Calculated properties

ωB97M-V/C-PCM//B3LYP-D4 predicts that the reaction of aqueous OH⁻ with Si(SiH3)3-Br (a cluster model of Si after halogen etching) that breaks the Si-Br bond (1 further explicit water, etchant at 1 mol/L, direct path with no adduct) (remark: this method missed its lab check; the change with temperature is unreliable; rough, as its top isn't a saddle; with so few waters the barrier may be far off) has a log10 of the reaction rate per bond in 1/s from the Eyring equation at 80 °C with 1 M etchant of 7.2.
r2SCAN-D4/SMD//B3LYP-D4 gives the aqueous cleavage of the Si-O bond of Si(OH)F2-OH by F⁻ with NH4⁺ (3 additional explicit water molecules, 1 M preassociated etchant, associative pathway) (remark: this method missed its lab check; the change with temperature is unreliable) a common logarithm of the transition-state theory (TST) rate per bond per second with 1 molar pre-associated etchant at 80 °C of 6.1.
r2SCAN-D4/SMD//B3LYP-D4 predicts that cleavage of the B–N bond between B(NH2)(OH) and NHB(NH2)2 by HF (aq), cluster model of BN (1 M etchant, 3 more waters treated explicitly, associative channel) (remark: this method missed its lab check; the change with temperature is unreliable; probably overstates the barrier, as another protonated group would leave first) has a log10 of the reaction rate per bond in 1/s from the Eyring equation at 80 °C with 1 M etchant of 7.1.
PBE0-D3(BJ)/SMD//B3LYP-D4 predicts that the acid hydrolysis of the Si–F bond in Si(SiH3)3–F (a cluster model of halogen-etched silicon) by H3O⁺ in aqueous solution (6 more waters included explicitly, 1 mol dm⁻³ etchant, proceeds directly with no adduct) (remark: this method missed its lab check; the change with temperature is unreliable; probably too high, as the hydronium must stay beside the bond) has a log10 of the reaction rate per bond in 1/s from the Eyring equation at 80 °C with 1 M etchant of 2.3 and a log10 of the reaction rate per bond in 1/s from the Eyring equation at 160 °C with 1 M etchant of 2.7.
LC-ωPBE-D3(BJ)/SMD//B3LYP-D4 gives the aqueous cleavage of the Si-O bond of SiF3-OSiH3 (a cluster model of SiO2) by acid hydrolysis with H3O⁺ (6 further explicit waters, etchant at 1 mol/L, associative path) (remark: this method missed its lab check; the change with temperature is unreliable; rough, as its top isn't a saddle; probably too high, as the hydronium must stay beside the bond) a log10 of the reaction rate per bond in 1/s from the Eyring equation at 80 °C with 1 M etchant of 4.7 and a log10 of the reaction rate per bond in 1/s from the Eyring equation at 160 °C with 1 M etchant of 4.4.
PBE0-D3(BJ)/SMD//B3LYP-D4 predicts that HOAc-aided hydrolytic cleavage of Si-O in Si(OSiH3)2F-OSiH3 in water, Si(OSiH3)2F-OSiH3 being a cluster model of SiO2 (1 M etchant, 3 more waters treated explicitly, associative channel) (remark: this method missed its lab check; the change with temperature is unreliable) has a log10 of the reaction rate per bond in 1/s from the Eyring equation at 80 °C with 1 M etchant of 1.9.
LC-ωPBE-D3(BJ)/SMD//B3LYP-D4 gives the aqueous cleavage of the Ta-O bond of TaO(OH)2-OTaO(OH)2 (a cluster model of Ta2O5) by water (1 further explicit water, in pure water, hydrolysis) (remark: this method missed its lab check; the change with temperature is unreliable; rough, as its top isn't a saddle; the metal has fewer neighbors than in many solids, so may react far more easily than its film; the metal may hold too few waters; ωB97M-V's barriers on metals are below measured ones; forms with a further bridge, which can be much lower, were left out) a per-bond log10 TST rate (rate in s⁻¹) in water alone at T = 80 °C of 4.1 and a per-bond log10 TST rate (rate in s⁻¹) in water alone at T = 160 °C of 5.5.
ωB97M-V/C-PCM//B3LYP-D4 gives the aqueous cleavage of the Si-C bond of Si(OH)2F-CH2SiH3 (a cluster model of SiC or SiCO) by NH2O⁻ (3 further explicit waters, etchant at 1 mol/L, associative path) (remark: this method missed its lab check; the change with temperature is unreliable; B3LYP-D4 and ωB97M-V disagree, so the saddle may be misplaced) a log10 of the reaction rate per bond in 1/s from the Eyring equation at 80 °C with 1 M etchant of -8.4.
PBE0-D3(BJ)/SMD//B3LYP-D4 gives Ge–Si bond oxidation in GeH(OH)2-SiH3 (SiGe model cluster) by aqueous ClO⁻ (multistep oxidation in 1 M etchant with 3 extra explicit solvent waters) (remark: this method missed its lab check; the change with temperature is unreliable; only the oxidant's O transfer was searched, and its Cl transfer may be much faster; ωB97M-V's barriers for Ge and SiGe are far above those from measured etch rates) a log10 of the reaction rate per bond in 1/s from the Eyring equation at 80 °C with 1 M etchant of 5.5.
r2SCAN-D4/SMD//B3LYP-D4 gives Si–O bond cleavage in Si(OH)3-OTi(OH)3 (titanium silicate cluster model) by HF2⁻ in aqueous solution (1 M etchant, 3 more waters treated explicitly, associative channel) (remark: this method missed its lab check; the change with temperature is unreliable; the metal has fewer neighbors than in many solids, so may react far more easily than its film; the metal may hold too few waters; forms with a further bridge, which can be much lower, were left out) a log10 of the reaction rate per bond in 1/s from the Eyring equation at 80 °C with 1 M etchant of 6.9.
r2SCAN-D4/SMD//B3LYP-D4 predicts that the aqueous oxidation of the Si-H bond of Si(OH)3-H by peracetic acid with HF (3 further explicit waters, etchant at 1 mol/L, its parts already together, multistep oxidation) (remark: this method missed its lab check; the change with temperature is unreliable) has a common logarithm of the transition-state theory (TST) rate per bond per second with 1 molar pre-associated etchant at 80 °C of 3.3.
PBE0-D3(BJ)/SMD//B3LYP-D4 gives the aqueous Ge(OH)-OGeOH + F⁻ reaction (Ge–O cleavage, GeO cluster model) (1 M etchant, 3 more waters treated explicitly, associative channel) (remark: this method missed its lab check; the change with temperature is unreliable; counts from a minimum that may not be reached) a log10 of the reaction rate per bond in 1/s from the Eyring equation at 80 °C with 1 M etchant of 3.3.
ωB97M-V/C-PCM//B3LYP-D4 predicts that the aqueous cleavage of the Sn-O bond of Sn(OH)3-OSn(OH)3 (a cluster model of SnO2) by water (6 further explicit waters, in pure water, hydrolysis) (remark: this method missed its lab check; the change with temperature is unreliable; a structure keeps a stray imaginary mode; the metal has fewer neighbors than in many solids, so may react far more easily than its film; the metal may hold too few waters; ωB97M-V's barriers on metals are below measured ones; forms with a further bridge, which can be much lower, were left out) has a per-bond log10 TST rate (rate in s⁻¹) in water alone at T = 80 °C of 4.5 and a per-bond log10 TST rate (rate in s⁻¹) in water alone at T = 160 °C of 5.9.
PBE0-D3(BJ)/SMD//B3LYP-D4 predicts that aqueous-phase scission of the scandium–oxygen bond in ScCl2(H2O)-OSc(OH)2(H2O) (a molecular model for Sc2O3) by the OH⁻ ion (hydrolysis in 1 M etchant with 3 extra explicit solvent waters) (remark: this method missed its lab check; the change with temperature is unreliable; the metal has fewer neighbors than in many solids, so may react far more easily than its film; the metal may hold too few waters; ωB97M-V's barriers on metals are below measured ones; forms with a further bridge, which can be much lower, were left out) has a log10 of the reaction rate per bond in 1/s from the Eyring equation at 80 °C with 1 M etchant of 6.2.
r2SCAN-D4/SMD//B3LYP-D4 predicts that the cleavage of the Si–N bond of the silicon nitride cluster model SiF3-N(SiH3)2 by H3PO4 in aqueous solution (no further explicit solvent waters, etchant at 1 M, associative pathway) (remark: this method missed its lab check; the change with temperature is unreliable; ωB97M-V's Si-N barriers are far below those from measured etch rates) has a log10 of the reaction rate per bond in 1/s from the Eyring equation at 80 °C with 1 M etchant of 6.3 and a log10 of the reaction rate per bond in 1/s from the Eyring equation at 160 °C with 1 M etchant of 5.8.
r2SCAN-D4/SMD//B3LYP-D4 gives the rupture of the Si–N linkage upon HF2⁻ attack on Si(OH)3–NHSiH3 (a molecular model of silicon nitride) in aqueous media (1 M etchant, 4 more waters treated explicitly, associative channel) (remark: this method missed its lab check; the change with temperature is unreliable; ωB97M-V's Si-N barriers are far below those from measured etch rates) a log10 of the reaction rate per bond in 1/s from the Eyring equation at 80 °C with 1 M etchant of 5.7.
PBE0-D3(BJ)/SMD//B3LYP-D4 predicts that the aqueous cleavage of the Si-H bond of SiH(NH2)2-H (a cluster model of hydrogen-rich nitride or polysilazane) by F⁻ (1 M etchant, 3 more waters treated explicitly, associative channel) (remark: this method missed its lab check; the change with temperature is unreliable) has a log10 of the reaction rate per bond in 1/s from the Eyring equation at 80 °C with 1 M etchant of -0.5.
PBE0-D3(BJ)/SMD//B3LYP-D4 predicts that the aqueous acid etch step on an oxidized Ta nitride surface (cluster TaO(OH)2-NHTaO(OH)2, Ta-N bond hydrolyzed with H3O⁺) (hydrolysis in 1 M etchant with 3 extra explicit solvent waters) (remark: this method missed its lab check; the change with temperature is unreliable; the metal has fewer neighbors than in many solids, so may react far more easily than its film; the metal may hold too few waters; ωB97M-V's barriers on metals are below measured ones; forms with a further bridge, which can be much lower, were left out) has a log10 of the reaction rate per bond in 1/s from the Eyring equation at 80 °C with 1 M etchant of 6.1 and a log10 of the reaction rate per bond in 1/s from the Eyring equation at 160 °C with 1 M etchant of 7.2.
ωB97M-V/C-PCM//B3LYP-D4 predicts that the aqueous-phase oxidation of In(OH)2(H2O)-AsH2 (a model cluster for InAs) with H2O2 at the In-As bond (non-concerted oxidation, 1 mol dm⁻³ etchant, no further explicit water molecules) (remark: this method missed its lab check; the change with temperature is unreliable; B3LYP-D4 and ωB97M-V disagree, so the saddle may be misplaced; probably too high, as this functional overestimates saddles with a long O-O bond; the metal has fewer neighbors than in many solids, so may react far more easily than its film; the metal may hold too few waters; ωB97M-V's barriers on metals are below measured ones) has a log10 of the reaction rate per bond in 1/s from the Eyring equation at 80 °C with 1 M etchant of -7.9.
PBE0-D3(BJ)/SMD//B3LYP-D4 predicts that water-induced Si–O bond scission in aqueous Si(OSiH3)(OH)2-OH (a molecular model of SiO2) (model with 3 extra explicit waters, reacting associatively in pure water) (remark: this method missed its lab check; the change with temperature is unreliable) has a per-bond log10 TST rate (rate in s⁻¹) in water alone at T = 80 °C of -0.5 and a per-bond log10 TST rate (rate in s⁻¹) in water alone at T = 160 °C of 0.1.
DLPNO-CCSD(T)/CBS//B3LYP-D4 plus ωB97M-V/SMD solvation gives HO2⁻-mediated Si–H bond oxidation of the Si model cluster Si(SiH3)3–H in water (multistep oxidation in 1 M etchant with 2 extra explicit solvent waters) (remark: this method missed its lab check; the change with temperature is unreliable) a log10 of the reaction rate per bond in 1/s from the Eyring equation at 80 °C with 1 M etchant of -0.9.
DLPNO-CCSD(T)/CBS//B3LYP-D4 plus ωB97M-V/SMD solvation gives Si-Si oxidation in SiF3-SiH3 (Si cluster model) by aqueous H2O2 + HF (stepwise oxidation by 1 molar preassociated etchant with 3 added explicit waters) (remark: this method missed its lab check; the change with temperature is unreliable) a common logarithm of the transition-state theory (TST) rate per bond per second with 1 molar pre-associated etchant at 80 °C of 1.7.
ωB97M-V/C-PCM//B3LYP-D4 predicts that the aqueous cleavage of the Si-N bond of Si(OSiH3)3-NHSiH3 (a cluster model of silicon oxynitride) by H2PO4⁻ (3 further explicit waters, etchant at 1 mol/L, associative path) (remark: this method missed its lab check; the change with temperature is unreliable; ωB97M-V's Si-N barriers are far below those from measured etch rates) has a log10 of the reaction rate per bond in 1/s from the Eyring equation at 80 °C with 1 M etchant of 0.9 and a log10 of the reaction rate per bond in 1/s from the Eyring equation at 160 °C with 1 M etchant of 0.9.
LC-ωPBE-D3(BJ)/SMD//B3LYP-D4 predicts that HF attack on the germanium model cluster GeH2(GeH3)-GeH3 with Ge–Ge bond rupture in aqueous solution (6 more waters included explicitly, 1 mol dm⁻³ etchant, proceeds directly with no adduct) (remark: this method missed its lab check; the change with temperature is unreliable; ωB97M-V's barriers for Ge and SiGe are far above those from measured etch rates) has a log10 of the reaction rate per bond in 1/s from the Eyring equation at 80 °C with 1 M etchant of -13.4.
LC-ωPBE-D3(BJ)/SMD//B3LYP-D4 predicts that the aqueous cleavage of the Al-As bond of AlCl2(H2O)-AsH2 (a cluster model of AlAs) by HF (3 further explicit waters, etchant at 1 mol/L, direct path with no adduct) (remark: this method missed its lab check; the change with temperature is unreliable; the metal has fewer neighbors than in many solids, so may react far more easily than its film; the metal may hold too few waters; ωB97M-V's barriers on metals are below measured ones) has a log10 of the reaction rate per bond in 1/s from the Eyring equation at 80 °C with 1 M etchant of 3.4.
PBE0-D3(BJ)/SMD//B3LYP-D4 predicts that the aqueous-phase oxidation of In(OH)2(H2O)-PH2 (a model cluster for InP) with Br2 at the In-P bond (multistep oxidation in 1 M etchant with 3 extra explicit solvent waters) (remark: this method missed its lab check; the change with temperature is unreliable; rough, as its top isn't a saddle; the metal has fewer neighbors than in many solids, so may react far more easily than its film; the metal may hold too few waters; ωB97M-V's barriers on metals are below measured ones) has a log10 of the reaction rate per bond in 1/s from the Eyring equation at 80 °C with 1 M etchant of 9.4.
PBE0-D3(BJ)/SMD//B3LYP-D4 predicts that the aqueous cleavage of the Si-O bond of Si((CH2)3NH2)(OH)2-OSiH3 (a cluster model of a low-k film or a silane's monolayer) by H3PO4 (3 further explicit waters, etchant at 1 mol/L, associative path) (remark: this method missed its lab check; the change with temperature is unreliable) has a log10 of the reaction rate per bond in 1/s from the Eyring equation at 80 °C with 1 M etchant of 4.2 and a log10 of the reaction rate per bond in 1/s from the Eyring equation at 160 °C with 1 M etchant of 5.6.
ωB97M-V/C-PCM//B3LYP-D4 predicts that aqueous-phase acid hydrolysis by H3O⁺ of the Si–O linkage in gallium silicate modeled as the cluster SiF3-OGa(OH)2(H2O) (1 M etchant, 3 more waters treated explicitly, associative channel) (remark: this method missed its lab check; the change with temperature is unreliable; the metal has fewer neighbors than in many solids, so may react far more easily than its film; the metal may hold too few waters; forms with a further bridge, which can be much lower, were left out) has a log10 of the reaction rate per bond in 1/s from the Eyring equation at 80 °C with 1 M etchant of 7.2 and a log10 of the reaction rate per bond in 1/s from the Eyring equation at 160 °C with 1 M etchant of 6.9.
ωB97M-V/C-PCM//B3LYP-D4 predicts that the reaction of H3O⁺(aq) with the In2O3 model cluster InF2(H2O)-OIn(OH)2(H2O) that hydrolyzes the In–O bond (hydrolysis in 1 M etchant with 3 extra explicit solvent waters) (remark: this method missed its lab check; the change with temperature is unreliable; the metal has fewer neighbors than in many solids, so may react far more easily than its film; the metal may hold too few waters; ωB97M-V's barriers on metals are below measured ones; forms with a further bridge, which can be much lower, were left out) has a log10 of the reaction rate per bond in 1/s from the Eyring equation at 80 °C with 1 M etchant of 4.9 and a log10 of the reaction rate per bond in 1/s from the Eyring equation at 160 °C with 1 M etchant of 6.2.
PBE0-D3(BJ)/SMD//B3LYP-D4 predicts that the aqueous cleavage of the Si-O bond of Si(OH)2-O in the ring Si(OH)2O(SiH2O)3 (a cluster model of SiO2) by HF2⁻ with NH4⁺ (3 additional explicit water molecules, 1 M preassociated etchant, associative pathway) (remark: this method missed its lab check; the change with temperature is unreliable) has a common logarithm of the transition-state theory (TST) rate per bond per second with 1 molar pre-associated etchant at 80 °C of 3.8.
r2SCAN-D4/SMD//B3LYP-D4 gives the aqueous cleavage of the Si-N bond of Si(NHSiH3)F2-NHSiH3 (a cluster model of silicon nitride) by H2F3⁻ (3 further explicit waters, etchant at 1 mol/L, associative path) (remark: this method missed its lab check; the change with temperature is unreliable; rough, as its top isn't a saddle; ωB97M-V's Si-N barriers are far below those from measured etch rates) a log10 of the reaction rate per bond in 1/s from the Eyring equation at 80 °C with 1 M etchant of 5.5.
r2SCAN-D4/SMD//B3LYP-D4 gives the cleavage of the In–As bond by HF in water for the In(OH)2(H2O)-AsH2 cluster model of InAs (plus 6 explicit H2O, etchant conc. 1 M, route beginning with attachment of the incoming group to the metal) (remark: this method missed its lab check; the change with temperature is unreliable; the metal has fewer neighbors than in many solids, so may react far more easily than its film; the metal may hold too few waters; ωB97M-V's barriers on metals are below measured ones) a log10 of the reaction rate per bond in 1/s from the Eyring equation at 80 °C with 1 M etchant of 0.2.